Relaxed structures from a DFT study of these cases:
- bis(ethylcyclopentadienyl)ruthenium adsorbed on a full inhibitor layer of 3-hexyne (bound by hexyne + H* → C6H11*; 2.7 per nm²) on amorphous WO3 with 4.1 OH per nm² (a model of tungsten's native oxide)
- the reaction O-H* + Ru(EtCp)2 → O-Ru(EtCp)* + EtCpH (Ru(EtCp)2 = bis(ethylcyclopentadienyl)ruthenium) at a full inhibitor layer of 3-hexyne (bound by hexyne + H* → C6H11*; 2.7 per nm²) on amorphous WO3 with 4.1 OH per nm² (a model of tungsten's native oxide)
- the reaction O-[C6H11]* + Ru(EtCp)2 → O-Ru(EtCp)* + [C6H11]EtCp (Ru(EtCp)2 = bis(ethylcyclopentadienyl)ruthenium) at a full inhibitor layer of 3-hexyne (bound by hexyne + H* → C6H11*; 2.7 per nm²) on amorphous WO3 with 4.1 OH per nm² (a model of tungsten's native oxide)
- bis(ethylcyclopentadienyl)ruthenium adsorbed on a full inhibitor layer of 3-hexyne (bound by hexyne + H* → C6H11*; 2.7 per nm²), less one molecule per cell, on amorphous WO3 with 4.1 OH per nm² (a model of tungsten's native oxide)
- the reaction O-H* + Ru(EtCp)2 → O-Ru(EtCp)* + EtCpH (Ru(EtCp)2 = bis(ethylcyclopentadienyl)ruthenium) at a full inhibitor layer of 3-hexyne (bound by hexyne + H* → C6H11*; 2.7 per nm²), less one molecule per cell, on amorphous WO3 with 4.1 OH per nm² (a model of tungsten's native oxide)
- the reaction O-[C6H11]* + Ru(EtCp)2 → O-Ru(EtCp)* + [C6H11]EtCp (Ru(EtCp)2 = bis(ethylcyclopentadienyl)ruthenium) at a full inhibitor layer of 3-hexyne (bound by hexyne + H* → C6H11*; 2.7 per nm²), less one molecule per cell, on amorphous WO3 with 4.1 OH per nm² (a model of tungsten's native oxide)

They can include metastable forms and reference structures, such as a clean host or a free molecule. Learned potentials proposed many of the starting structures, and made any amorphous part.

A slab (C38H64O75RuW24), relaxed in r2SCAN+rVV10 with the first 41 atoms held:
202
Lattice="13 0 0 -6.5 11.2583 0 0 0 32.5" pbc="T T F"
O 9.265 6.312 6
O 4.03 7.802 6.834
O 5.083 1.396 6.901
O 6.802 7.093 6.996
W 8.525 6.497 7.505
O 9.619 2.319 7.848
W 5.19 7.299 7.954
O -4.59 11.031 8.09
O 8.461 4.839 8.161
O -3.351 7.589 8.39
W 5.209 1.922 8.495
O -0.436 8.037 8.541
O 4.078 3.421 8.591
O 6.772 2.964 8.651
O 0 2.267 8.779
O 4.562 5.848 8.786
O 1.914 5.646 9.039
W 8.707 3.062 9.056
O 5.324 8.605 9.173
O 6.236 0.538 9.312
O -2.498 9.727 9.434
O 3.776 1.086 9.534
O 7.17 6.813 9.628
W -1.751 8.041 9.59
W 3.143 4.679 9.686
W -3.952 10.958 9.659
O -5.116 9.355 10.006
O -2.032 6.262 10.066
O 8.383 1.628 10.191
O 9.856 3.882 10.182
O 2.038 3.284 10.321
W 0.402 2.379 10.408
O 1.269 0.734 10.642
W 6.707 8.163 10.662
O -0.513 4.042 10.75
W 7.045 0.512 11.014
O 11.819 1.503 11.228
O 2.555 7.682 11.188
O 1.342 10.29 11.179
O 3.686 5.254 11.291
O -0.996 8.367 11.286
O 5.687 9.83 11.318
W -1.936 4.946 11.437
O 5.268 7.3 11.638
O 5.364 0.192 11.729
O -3.503 10.379 11.777
O 9.24 5.755 11.966
O 7.756 7.909 12.191
W 5.139 11.239 12.221
O -1.014 6.103 12.443
W 3.569 7.031 12.379
O 7.274 1.627 12.527
O 3.218 1.662 12.646
O 3.486 11.003 12.721
O 0.635 2.805 12.827
O 10.581 3.743 12.772
W 3.89 0.128 12.936
W -0.706 8.163 13.185
W 8.749 6.787 13.336
O -2.715 7.697 13.434
O 1.006 8.687 13.363
O 2.314 6.056 13.502
O 3.603 8.466 13.566
O -1.358 9.706 13.661
O 6.146 11.245 13.668
O 7.214 5.91 13.968
O 4.608 5.875 14.055
O 5.31 0.939 14.212
O 6.198 3.48 14.276
O 7.94 0 14.441
W 6.865 1.793 14.373
W 2.44 9.765 14.443
O 8.678 2.767 14.508
W 0.747 3.269 14.499
O 9.643 5.425 14.534
O -3.651 10.856 14.545
O 2.644 3.512 14.588
O 10.997 1.814 14.743
W 10.191 3.681 14.677
O -0.862 4.117 14.722
O -0.557 7.179 14.836
O 8.191 8.15 14.888
H -1.333 6.635 15.044
W 3.153 5.27 15.066
O 4.02 10.485 15.328
W 6.227 5.143 15.379
O 0.488 1.814 15.492
H 0.559 5.759 15.512
O 1.178 5.002 15.594
W -4.597 9.753 15.627
W 11.827 0.496 15.664
O 1.891 8.996 15.846
O 4.537 4.434 16.039
O 6.803 10.492 16.084
O 6.932 1.694 16.221
O 5.948 6.735 16.327
O 7.423 4.535 16.428
O 3.01 6.535 16.427
O 10.311 3.801 16.55
H -2.986 6.304 16.626
H 4.207 1.781 16.679
H -0.979 10.879 16.706
H 4.601 8.685 17.024
O -3.716 9.508 17.071
O 11.498 0.921 17.281
C -2.067 4.633 17.443
C -2.298 5.951 17.386
C 6.767 1.164 17.456
C 6.21 7.446 17.454
C 5.547 0.307 17.56
C 4.284 1.173 17.584
H 8.162 6.647 17.591
H 1.188 7.917 17.552
H 3.393 0.553 17.671
C 5.406 8.484 17.727
C 2.741 6.554 17.78
H -0.549 3.229 17.919
H -1.8 7.953 17.853
H 2.655 3.762 18.009
H 8.387 2.262 18.108
H 4.527 5.443 18.109
C -1.688 6.964 18.305
C 7.379 6.993 18.269
C 1.763 7.33 18.256
C 7.617 1.558 18.415
H 4.306 1.847 18.442
C -1.217 3.92 18.444
H -0.616 6.772 18.371
H 6.115 10.295 18.527
H -0.897 10.952 18.461
C 3.585 5.641 18.612
H 3.583 10.274 18.632
H 6.709 4.981 18.772
H 7.783 7.862 18.791
C 2.866 4.33 18.918
H -0.588 4.658 18.948
C 5.559 9.418 18.876
H 10.398 2.342 18.975
H 0.076 1.09 19.236
C 7.065 5.882 19.273
H 1.916 4.52 19.418
H -0.098 8.978 19.422
C 4.225 9.898 19.434
H -4.677 10.295 19.442
C 10.951 3.14 19.467
H 3.827 6.156 19.545
H 3.469 3.694 19.568
C -2.282 6.988 19.715
H -3.338 7.254 19.69
C 1.429 7.473 19.71
H 6.165 8.976 19.671
H 1.502 9.636 19.732
H 7.968 5.615 19.825
C 0.937 1.047 19.887
C 7.547 1.203 19.859
H 3.696 9.086 19.936
H 6.829 0.399 20.031
H 10.241 3.799 19.972
H 6.309 6.204 19.992
H 0.726 6.688 20.025
C 0.814 8.837 20.005
C -4.648 11.216 20.006
H 4.383 10.708 20.148
H 8.524 0.823 20.184
H -1.409 2.68 20.223
H -2.195 6.012 20.198
H 2.32 7.321 20.328
H -1.769 7.72 20.341
H 6.173 2.768 20.481
H -1.73 10.768 20.498
H 7.87 3.237 20.558
C 7.177 2.411 20.726
C 1.368 2.072 20.784
H 0.887 3.026 20.938
C 2.86 0.302 20.961
H 0.562 8.945 21.062
H 8.169 8.326 21.323
C -2.459 10.714 21.317
C 2.554 1.618 21.44
H -2.777 9.668 21.358
H 7.204 2.154 21.787
Ru 0.904 0.299 21.946
H 5.565 9.276 21.907
H 6.972 7.327 22.148
H 3.117 2.171 22.177
C 7.965 7.769 22.241
H 8.684 6.952 22.315
H 11.007 0.45 22.364
H 5.137 0.857 22.559
C 5.975 10.026 22.566
C -1.78 11.108 22.62
C 11.911 0.058 22.806
H -0.962 10.426 22.857
C 7.167 9.895 23.35
H -2.493 11.092 23.448
C -4.952 8.689 23.452
H -3.92 9.02 23.602
C -0.251 0.736 23.742
H -0.406 1.731 24.129
C -5.672 11.12 24.074
H 7.777 8.126 24.354
H 1.632 0.081 24.761

A slab (C38H64O75RuW24), relaxed in r2SCAN+rVV10 with the first 41 atoms held:
202
Lattice="13 0 0 -6.5 11.2583 0 0 0 32.5" pbc="T T F"
O 9.265 6.312 6
O 4.03 7.802 6.834
O 5.083 1.396 6.901
O 6.802 7.093 6.996
W 8.525 6.497 7.505
O 9.619 2.319 7.848
W 5.19 7.299 7.954
O -4.59 11.031 8.09
O 8.461 4.839 8.161
O -3.351 7.589 8.39
W 5.209 1.922 8.495
O -0.436 8.037 8.541
O 4.078 3.421 8.591
O 6.772 2.964 8.651
O 0 2.267 8.779
O 4.562 5.848 8.786
O 1.914 5.646 9.039
W 8.707 3.062 9.056
O 5.324 8.605 9.173
O 6.236 0.538 9.312
O -2.498 9.727 9.434
O 3.776 1.086 9.534
O 7.17 6.813 9.628
W -1.751 8.041 9.59
W 3.143 4.679 9.686
W -3.952 10.958 9.659
O -5.116 9.355 10.006
O -2.032 6.262 10.066
O 8.383 1.628 10.191
O 9.856 3.882 10.182
O 2.038 3.284 10.321
W 0.402 2.379 10.408
O 1.269 0.734 10.642
W 6.707 8.163 10.662
O -0.513 4.042 10.75
W 7.045 0.512 11.014
O 11.819 1.503 11.228
O 2.555 7.682 11.188
O 1.342 10.29 11.179
O 3.686 5.254 11.291
O -0.996 8.367 11.286
O 5.687 9.829 11.318
W -1.935 4.946 11.436
O 5.267 7.299 11.638
O 5.365 0.192 11.727
O -3.503 10.384 11.773
O 9.237 5.751 11.966
O 7.753 7.901 12.19
W 5.139 11.239 12.221
O -1.016 6.103 12.444
W 3.569 7.032 12.379
O 7.275 1.625 12.531
O 3.224 1.674 12.626
O 3.486 11.003 12.72
O 0.646 2.801 12.821
O 10.579 3.739 12.767
W 3.887 0.14 12.928
W -0.713 8.165 13.187
W 8.747 6.782 13.338
O -2.72 7.697 13.43
O 0.999 8.686 13.366
O 2.321 6.053 13.506
O 3.597 8.466 13.566
O -1.367 9.709 13.659
O 6.144 11.243 13.669
O 7.218 5.906 13.988
O 4.613 5.889 14.076
O 5.301 0.942 14.212
O 6.2 3.483 14.282
W 6.859 1.795 14.372
O 1.434 11.252 14.445
O 8.676 2.772 14.505
W 0.75 3.267 14.493
O 9.65 5.428 14.535
W 2.432 9.759 14.45
O -3.674 10.876 14.526
O 2.65 3.513 14.596
O 10.992 1.811 14.745
W 10.192 3.679 14.67
O -0.857 4.113 14.705
O -0.567 7.183 14.839
O 8.185 8.159 14.878
W 3.155 5.271 15.073
H -1.348 6.652 15.061
O 4.015 10.478 15.327
W 6.23 5.142 15.401
O 0.482 1.817 15.491
H 0.555 5.762 15.495
O 1.175 5.006 15.584
W -4.606 9.765 15.609
W 11.819 0.492 15.666
O 1.886 8.984 15.852
O 4.543 4.426 16.043
O 6.797 10.495 16.085
O 6.941 1.685 16.216
O 7.418 4.515 16.449
O 5.978 6.736 16.357
O 10.33 3.805 16.537
O 3.016 6.518 16.453
H -3.043 6.287 16.699
H -0.829 10.825 16.777
H 4.283 1.668 17.045
O -3.701 9.533 17.041
H 4.694 8.723 17.059
O 11.483 0.903 17.284
C -2.026 4.633 17.421
C -2.317 5.94 17.426
C 6.93 1.132 17.451
C 6.261 7.433 17.491
H 1.244 7.931 17.63
C 5.773 0.208 17.66
H 8.149 6.491 17.651
H -0.477 3.229 17.758
C 2.737 6.495 17.806
C 5.492 8.498 17.762
C 4.483 1.002 17.888
H 2.604 3.712 17.86
H 3.632 0.333 18.017
H 8.554 2.299 17.972
H 4.512 5.369 18.115
H -2.095 7.938 18.08
C 7.845 1.558 18.333
C -1.089 3.925 18.342
C 7.408 6.935 18.315
H -0.657 6.963 18.263
C 1.786 7.286 18.31
C -1.744 6.947 18.378
H -0.525 10.81 18.507
C 3.555 5.529 18.605
H 6.095 10.336 18.629
H 4.575 1.614 18.788
C 2.846 4.192 18.812
H -0.411 4.667 18.771
H 7.89 7.791 18.791
H 3.605 10.153 18.811
H 6.606 5.001 18.912
C 5.629 9.394 18.944
H 10.603 2.338 19.014
H -3.646 9.638 19.32
C -1.816 3.152 19.444
H 3.485 3.504 19.368
H 1.918 4.322 19.37
C 7.012 5.902 19.372
H 1.571 1.768 19.625
H 3.77 5.982 19.576
H -0.06 8.9 19.579
C 4.265 9.702 19.557
H 6.292 8.96 19.695
C 7.906 1.196 19.775
C -2.094 6.711 19.85
C 1.428 7.341 19.766
H 3.79 8.787 19.915
H 7.215 0.381 20.002
H 8.911 0.832 20.018
H 10.512 3.809 19.998
H 7.887 5.605 19.953
H 0.7 6.554 20.005
H -3.174 6.657 19.987
H 1.551 9.493 19.981
H -1.099 2.722 20.144
H 6.266 6.308 20.06
H -1.663 5.782 20.222
C 0.838 8.689 20.162
H 8.247 3.24 20.419
H 2.3 7.119 20.387
C -3.468 9.641 20.385
H 4.348 10.393 20.398
H 6.562 2.735 20.517
H -1.729 7.528 20.473
H -1.598 10.857 20.569
H 12.564 0.376 20.748
C 1.434 1.598 20.683
C 7.593 2.404 20.665
C -2.374 10.279 21.049
H 7.844 8.417 21.21
H 0.557 8.707 21.218
C 0.371 0.856 21.28
C -4.263 8.999 21.382
H 3.176 2.659 21.616
C 2.282 2.063 21.735
H 7.729 2.163 21.721
Ru -4.24 11.146 21.742
H 6.542 0.056 22.292
C -2.487 10.04 22.458
C 0.563 0.868 22.696
C -3.664 9.248 22.654
H 5.292 1.204 22.768
C 1.751 1.614 22.988
C 5.882 0.351 23.11
H -0.078 0.39 23.421
C -1.522 10.456 23.523
H -4.028 8.892 23.606
H -0.902 9.592 23.795
H 6.511 0.676 23.94
C 2.304 1.938 24.34
H 3.394 1.993 24.27
H -2.08 10.72 24.426
H 1.969 2.943 24.629
H -4.324 11.188 25.133
C 1.902 0.945 25.424
H 0.825 0.962 25.596
H 2.391 1.18 26.37

A slab (C38H64O75RuW24), relaxed in r2SCAN+rVV10 with the first 41 atoms held:
202
Lattice="13 0 0 -6.5 11.2583 0 0 0 32.5" pbc="T T F"
O 9.265 6.312 6
O 4.03 7.802 6.834
O 5.083 1.396 6.901
O 6.802 7.093 6.996
W 8.525 6.497 7.505
O 9.619 2.319 7.848
W 5.19 7.299 7.954
O -4.59 11.031 8.09
O 8.461 4.839 8.161
O -3.351 7.589 8.39
W 5.209 1.922 8.495
O -0.436 8.037 8.541
O 4.078 3.421 8.591
O 6.772 2.964 8.651
O 0 2.267 8.779
O 4.562 5.848 8.786
O 1.914 5.646 9.039
W 8.707 3.062 9.056
O 5.324 8.605 9.173
O 6.236 0.538 9.312
O -2.498 9.727 9.434
O 3.776 1.086 9.534
O 7.17 6.813 9.628
W -1.751 8.041 9.59
W 3.143 4.679 9.686
W -3.952 10.958 9.659
O -5.116 9.355 10.006
O -2.032 6.262 10.066
O 8.383 1.628 10.191
O 9.856 3.882 10.182
O 2.038 3.284 10.321
W 0.402 2.379 10.408
O 1.269 0.734 10.642
W 6.707 8.163 10.662
O -0.513 4.042 10.75
W 7.045 0.512 11.014
O 11.819 1.503 11.228
O 2.555 7.682 11.188
O 1.342 10.29 11.179
O 3.686 5.254 11.291
O -0.996 8.367 11.286
O 5.688 9.829 11.326
W -1.936 4.947 11.439
O 5.27 7.298 11.638
O 5.364 0.2 11.732
O -3.5 10.382 11.78
O 9.241 5.757 11.966
O 7.758 7.911 12.189
W 5.137 11.241 12.225
O -1.013 6.105 12.443
W 3.57 7.033 12.38
O 7.287 1.62 12.53
O 3.213 1.662 12.657
O 3.484 11.008 12.726
O 0.636 2.813 12.845
O 10.585 3.747 12.778
W 3.89 0.13 12.942
W -0.703 8.165 13.183
W 8.75 6.791 13.335
O -2.714 7.7 13.436
O 1.008 8.689 13.358
O 2.323 6.059 13.508
O 3.607 8.472 13.562
O -1.354 9.709 13.661
O 6.139 11.257 13.675
O 7.213 5.916 13.967
O 4.612 5.888 14.067
O 5.312 0.943 14.214
O 6.211 3.483 14.264
W 6.869 1.797 14.37
W 2.443 9.762 14.45
O 8.685 2.769 14.51
W 0.746 3.277 14.514
O 9.64 5.432 14.534
O 1.438 11.251 14.453
O 2.646 3.513 14.608
O -3.646 10.853 14.555
W 10.192 3.69 14.685
O -0.864 4.123 14.733
O 10.994 1.821 14.765
O -0.549 7.179 14.832
O 8.188 8.152 14.886
H -1.324 6.635 15.043
W 3.161 5.27 15.075
O 4.018 10.485 15.337
W 6.235 5.142 15.381
O 0.484 1.822 15.509
H 0.565 5.788 15.475
O 1.177 5.027 15.578
W -4.599 9.751 15.632
W 11.825 0.499 15.677
O 1.892 8.971 15.84
O 4.555 4.417 16.026
O 6.802 10.493 16.084
O 6.947 1.699 16.217
O 5.95 6.725 16.343
O 7.434 4.531 16.425
O 3.035 6.502 16.468
O 10.311 3.824 16.558
H -2.894 6.35 16.587
H -0.855 10.812 16.69
H 4.259 1.659 16.751
H 4.63 8.688 17.062
O -3.726 9.495 17.08
O 11.497 0.914 17.297
C 6.851 1.13 17.441
C -2.049 4.654 17.44
C -2.223 5.98 17.355
C 6.227 7.427 17.472
C 5.674 0.218 17.561
C 4.387 1.043 17.644
H 2.613 3.631 17.634
H 8.173 6.603 17.601
H 1.412 8.042 17.682
H 3.517 0.399 17.757
C 2.763 6.467 17.822
H -1.645 7.967 17.799
C 5.44 8.477 17.755
H -0.568 3.23 17.974
H 8.42 2.306 18.078
H 4.463 5.234 18.18
C -1.588 6.983 18.271
C 7.396 6.96 18.28
C 1.896 7.339 18.347
C 7.702 1.55 18.387
H -0.527 6.749 18.373
H -0.718 10.844 18.444
H 4.427 1.71 18.508
C -1.245 3.933 18.472
H 6.158 10.296 18.529
C 2.686 4.089 18.624
C 3.47 5.4 18.594
H 3.634 10.254 18.726
H 6.723 4.95 18.786
H 7.811 7.825 18.8
C 5.624 9.413 18.898
H 10.365 2.35 18.967
H 1.673 4.252 18.992
H -0.627 4.666 18.995
H 3.167 3.363 19.279
C 7.065 5.856 19.286
H -0.034 1.143 19.375
C 10.877 3.17 19.468
C 4.305 9.879 19.503
H -4.639 10.48 19.467
H 3.608 5.762 19.615
H -3.282 7.341 19.578
H 0.033 8.936 19.566
C -2.235 7.052 19.656
H 6.261 8.978 19.672
C 7.682 1.159 19.823
C 1.548 7.407 19.806
H 10.129 3.832 19.91
H 7.958 5.599 19.862
H 7.046 0.286 19.98
C 0.843 1.146 20.006
H 6.292 6.183 19.985
H 3.802 9.059 20.017
H 1.621 9.56 19.991
C 1.84 0.125 20.06
H 8.694 0.867 20.133
H 0.854 6.598 20.073
H -2.194 6.084 20.161
C 0.92 8.747 20.174
H 4.481 10.686 20.218
H -1.523 2.743 20.273
H -1.733 7.784 20.291
H 2.435 7.235 20.425
H 6.168 2.57 20.488
H -1.669 11.253 20.493
H 7.813 3.197 20.574
C 7.203 2.304 20.722
C 1.22 2.168 20.929
C 2.844 0.51 21.004
H 0.68 3.082 21.125
H 0.625 8.777 21.224
H -2.597 9.942 21.188
H -4.612 8.443 21.268
C -2.394 11.014 21.283
C 2.453 1.781 21.54
H 7.258 2.023 21.775
H 5.708 9.207 21.939
Ru 0.917 0.326 22.035
H 7.233 7.35 22.033
H -4.04 7.042 22.187
C 8.206 7.83 22.154
H 2.993 2.349 22.283
H 11.03 0.296 22.523
C 4.728 0.056 22.639
C 6.092 9.95 22.62
H 5.018 1.106 22.717
H -0.875 10.713 22.799
C 5.465 11.196 22.928
C -4.753 8.688 23.411
C 7.307 9.852 23.372
H -2.479 11.105 23.444
H -3.737 9.06 23.576
C -0.213 0.621 23.874
C -5.58 11.052 24.144
H -0.412 1.589 24.306
H 8.007 8.066 24.282
H 1.727 0.028 24.823

A slab (C38H64O75RuW24), relaxed in r2SCAN+rVV10 with the first 41 atoms held:
202
Lattice="13 0 0 -6.5 11.2583 0 0 0 32.5" pbc="T T F"
O 9.265 6.312 6
O 4.03 7.802 6.834
O 5.083 1.396 6.901
O 6.802 7.093 6.996
W 8.525 6.497 7.505
O 9.619 2.319 7.848
W 5.19 7.299 7.954
O -4.59 11.031 8.09
O 8.461 4.839 8.161
O -3.351 7.589 8.39
W 5.209 1.922 8.495
O -0.436 8.037 8.541
O 4.078 3.421 8.591
O 6.772 2.964 8.651
O 0 2.267 8.779
O 4.562 5.848 8.786
O 1.914 5.646 9.039
W 8.707 3.062 9.056
O 5.324 8.605 9.173
O 6.236 0.538 9.312
O -2.498 9.727 9.434
O 3.776 1.086 9.534
O 7.17 6.813 9.628
W -1.751 8.041 9.59
W 3.143 4.679 9.686
W -3.952 10.958 9.659
O -5.116 9.355 10.006
O -2.032 6.262 10.066
O 8.383 1.628 10.191
O 9.856 3.882 10.182
O 2.038 3.284 10.321
W 0.402 2.379 10.408
O 1.269 0.734 10.642
W 6.707 8.163 10.662
O -0.513 4.042 10.75
W 7.045 0.512 11.014
O 11.819 1.503 11.228
O 2.555 7.682 11.188
O 1.342 10.29 11.179
O 3.686 5.254 11.291
O -0.996 8.367 11.286
O 5.637 9.803 11.295
W -1.927 4.96 11.436
O 5.404 7.215 11.681
O 5.369 0.243 11.757
O -3.488 10.448 11.783
O 9.247 5.708 11.986
O 7.801 7.912 12.206
W 5.067 11.224 12.177
O -0.994 6.114 12.436
W 3.608 7.039 12.351
O 7.335 1.569 12.602
O 0.803 2.793 12.75
O 3.401 11.105 12.668
O 10.68 3.752 12.846
O 3.255 1.68 12.875
W 3.919 0.114 12.989
W -0.701 8.144 13.2
O 1.037 8.713 13.247
W 8.748 6.775 13.345
O -2.718 7.675 13.383
O 3.777 8.626 13.434
O 2.789 6.111 13.584
O 6.031 11.241 13.645
O -1.364 9.693 13.678
O 7.112 5.903 14
O 5.368 0.886 14.288
W 2.453 9.643 14.327
W 6.938 1.703 14.44
O 6.229 3.402 14.436
W 0.787 3.115 14.471
O 9.599 5.428 14.531
O 1.462 11.174 14.525
O 8.726 2.812 14.596
O -3.662 10.786 14.551
W 10.241 3.714 14.702
O -0.636 4.128 14.793
O -0.491 7.289 14.822
O 11.019 1.876 14.921
O 8.303 8.049 14.962
O 2.249 3.781 15.291
H 0.225 6.781 15.277
O 3.968 10.49 15.322
O 0.509 1.606 15.394
W 6.292 5.089 15.478
W -4.593 9.69 15.643
W 11.8 0.412 15.675
O 2.059 8.7 15.686
O 4.483 4.88 15.843
O 6.758 10.344 15.979
H -0.763 10.703 16.051
O 7.056 1.581 16.315
O 1.346 6.005 16.398
O 6.284 6.721 16.446
O 10.45 4.056 16.529
O 7.335 4.351 16.6
W 2.78 5.115 16.748
H -2.248 6.613 16.702
H -0.424 9.173 16.824
C -0.507 10.244 17.003
H 1.641 10.344 17.048
H 8.675 6.212 17.06
O -3.719 9.632 17.117
H 1.173 1.811 17.343
O 11.608 0.707 17.352
C -1.682 4.719 17.353
C -1.637 6.052 17.401
C 7.448 1.023 17.483
H -0.492 3.01 17.458
C 6.911 7.296 17.501
H 3.57 0.495 17.551
H 3.782 2.242 17.589
C 0.796 10.795 17.57
H 5.399 8.724 17.67
H -1.341 10.403 17.687
O 3.696 6.443 17.753
H -0.099 7.452 17.796
C 8.242 6.732 17.913
C 3.289 1.411 18.094
O 2.448 4.095 18.141
H -4.109 7.581 18.119
C 6.344 8.372 18.07
C 1.798 1.511 18.165
H 8.047 2.867 18.22
C -0.895 3.75 18.152
C -0.819 6.853 18.36
C 7.945 1.812 18.45
H 2.141 8.274 18.511
H 10.341 2.638 18.634
H -0.043 4.236 18.618
H 5.607 4.93 18.605
H -2.285 8.438 18.591
H 0.915 10.499 18.614
H -5.416 9.909 18.824
H 7.716 4.88 18.92
H -0.216 6.201 18.999
C 3.641 6.936 19.018
C 8.265 5.794 19.118
C 11.212 3.035 19.151
C -1.683 7.781 19.218
C 6.942 9.115 19.221
C 1.33 0.965 19.347
H 9.299 5.52 19.332
C 2.779 7.92 19.318
H 5.416 0.218 19.633
H 0.301 0.733 19.565
C 3.612 1.288 19.566
H 11.725 2.195 19.614
H 4.322 4.209 19.568
C 5.134 4.934 19.587
H 5.229 10.392 19.59
H 5.627 1.94 19.662
H 9.411 0.963 19.76
C 8.378 1.337 19.805
H 7.612 8.468 19.794
H -2.133 3.719 19.93
H -2.359 7.213 19.862
H -1.063 8.41 19.856
C 4.656 6.33 19.958
H 7.844 6.261 20.013
H 5.53 6.985 19.984
H 7.777 0.477 20.12
C 5.008 1.139 20.072
Ru 2.125 2.896 20.121
C 5.897 9.728 20.147
C 2.463 0.782 20.217
H 5.876 4.591 20.31
H 1.954 5.783 20.517
H 0.633 9.329 20.476
H 3.082 9.625 20.55
H 8.889 3.296 20.587
C 2.67 8.612 20.642
H 5.283 8.962 20.616
H -0.377 4.489 20.723
C 8.292 2.43 20.868
H 6.371 10.302 20.947
H 7.264 2.776 20.995
H 4.245 6.343 20.971
C 0.564 4.164 21.133
C 1.786 4.871 21.076
H 2.428 0.301 21.183
C 1.241 8.738 21.164
H 0.759 7.764 21.273
H 3.287 8.111 21.392
H -0.915 1.713 21.476
C 5.147 1.076 21.586
H 8.648 2.069 21.836
C 0.801 2.936 21.837
C 2.793 4.138 21.784
H 6.179 0.863 21.868
H 3.82 4.428 21.932
H 4.525 0.288 22.018
H 4.866 2.025 22.046
H 1.223 9.239 22.135
C -0.206 1.926 22.277
C 2.18 2.946 22.255
H 0.305 0.987 22.51
H 2.658 2.176 22.842
H -1.526 3.33 23.275
C -0.972 2.419 23.508
H 11.315 1.665 23.843
H -0.293 2.64 24.333
